Calculations on tris(cyclopentadienyl)lanthanum adsorbed on a full inhibitor layer of (dimethylamino)trimethylsilane (bound by SiMe3(NMe2) + H* → SiC3H9* + C2H7N; 2.5 per nm²), less one molecule per cell, on OH-terminated amorphous HfO2 (6.7 OH nm⁻²) (lateral cell area 1.19 nm², under 10 Pa of gas) with transition-state theory on optB88-vdW//r²SCAN+rVV10 (remark: not checked against measurements; one patch of a glass that a learned potential made; with estimated vibrations) yield a log10 of the equilibrium fractional coverage by the intact molecule at 250 °C, ignoring reactions of -0.9.

With transition-state theory on r²SCAN+rVV10, we obtain for the reaction [C8H17O3P]H* + RuO4 → [C8H17O3P]RuO3(OH)* at a full inhibitor layer of octylphosphonic acid (bound by OctPO3H2 → PC8H18O3* + ½ H2; 5.0 per nm²) on bare TiN(100) (1.78 nm² cell, gas at 10 Pa) (remark: not checked against measurements; its electronic state is in doubt; with estimated vibrations) a log₁₀ of the Arrhenius prefactor for the surface reaction starting from the adsorbed state, in s⁻¹, at 250 °C of 13.2.

Calculations on methoxo(methyl)bis(methylcyclopentadienyl)hafnium adsorbed on bare Ru(0001) (1.01 nm² cell, gas at 10 Pa) with transition-state theory on optB88-vdW//r²SCAN+rVV10 (remark: not checked against measurements; crowded by its periodic images; the adsorbed molecule has a nearly broken bond) yield a log10 of the equilibrium fractional coverage by the intact molecule at 250 °C, ignoring reactions of -0.3.

Calculations on the reaction O-H* + Ru(acac)2(CO)2 → O-Ru(acac)(CO)2* + Hacac (Ru(acac)2(CO)2 = bis(acetylacetonato)dicarbonylruthenium) at a full inhibitor layer of acetic acid (bound by AcOH + OH* → C2H3O2* + H2O; 0.7 per nm²) on methylated amorphous SiO2 (a model of SiOCH), with 2.8 Si-CH3 and 1.4 OH per nm² (1.45 nm² cell, gas at 10 Pa) with transition-state theory on rev-vdW-DF2//r²SCAN+rVV10 (remark: not checked against measurements; crowded by its periodic images; from a constrained structure, not a true saddle; one patch of a glass that a learned potential made; the slab may have a lower form; the top may be a constrained point on the way into the layer; with estimated vibrations) yield an Ea(from adsorbed state, 250 °C) in the Arrhenius rate law of 1.98 eV and a common logarithm of the forward reaction rate coefficient (per second, from the adsorbed state) at 250 °C of -7.4.

Calculations on the reaction [C4H9S]* + WOCl4 → Cl* + [C4H9S]WOCl3 at a full inhibitor layer of butanethiol (bound by BuSH → C4H9S* + ½ H2; 6.1 per nm²), less one molecule per cell, on clean W(110) (in-plane cell area 1.48 nm²) with r²SCAN+rVV10 (remark: not checked against measurements; from a constrained structure, not a true saddle; the reference layer relaxed to a lower form; the top may be a constrained point on the way into the layer) yield an apparent barrier (transition state vs. separated reactants) of -1.10 eV.

Calculations on trichloro(cyclopentadienyl)hafnium adsorbed on a full inhibitor layer of acetic acid (bound by AcOH → C2H3O2* + ½ H2; 6.7 per nm²), less one molecule per cell, on clean Cu(111) (in-plane cell area 1.48 nm²) with rev-vdW-DF2//r²SCAN+rVV10 (remark: not checked against measurements; the adsorbed precursor has a lower state, perhaps behind a barrier) yield a molecular adsorption energy (negative if bound) of -0.39 eV.